Al2SbAs (space group P-4m2) was studied in LDA, where its hole effective mass m<sub>h</sub>* harmonically averaged over directions equals 0.188 m_0, its VRH shear modulus G equals 35.09 GPa, its E<sub>VRH</sub> equals 89.06 GPa, its c<sub>11</sub> equals 118.2 GPa and its c<sub>12</sub> equals 26.50 GPa.
SrPbTi<sub>2</sub>O<sub>6</sub> (space group I-42m) (+1% (001) biaxial strain) was studied in PBE (remark: doubtful), where its hole effective mass m<sub>h</sub>* harmonically averaged over directions equals 1.504 m_0.
Within WC, HfSiC2 (space group P3m1) (on the lattice of TiSiC2) is found to have a hole effective mass m<sub>h</sub>* harmonically averaged over directions of 0.553 m_0.
NaMgBi (space group P4/nmm) was studied in revTPSS (remark: doubtful: the gap is so narrow that the bands may be inverted), where its hole effective mass m<sub>h</sub>* harmonically averaged over directions equals 0.310 m_0.
La<sub>3</sub>NbO<sub>7</sub> (space group Cmcm) (uniaxial ε_[100] = -4.5%, ε<sub>⊥</sub> = 0) was studied in PBE, where its hole effective mass m<sub>h</sub>* harmonically averaged over directions equals 2.564 m_0 and its longitudinal stress in uniaxial tension (+) or compression (−) equals -11.64 GPa.
Within vdW-DF-cx, GeSiC2 (space group P-6m2) (+0.5% uniaxial strain along [0001]) is found to have a hole effective mass m<sub>h</sub>* harmonically averaged over directions of 0.468 m_0.
SnGeSi<sub>2</sub>O<sub>8</sub> (space group P1) (uniaxial ε_[001] = +1.5%, ε<sub>⊥</sub> = 0) was studied in r2SCAN (remark: doubtful), where its hole effective mass m<sub>h</sub>* harmonically averaged over directions equals 6.290 m_0.
GaAlN2 (space group C2) was studied in RPBE, where its hole effective mass m<sub>h</sub>* harmonically averaged over directions equals 0.475 m_0.